At the DFT-r2SCAN level, Na2Si2O5 in Pbcn shows a ρ_calc of 2.51 g/cm³, an energy above the lowest-energy combination of other phases of -7 meV atom⁻¹ and a cohesive energy of 5.58 eV/atom. As measured, it has a density of 2.48 g/cm³ (α, high-temperature orthorhombic).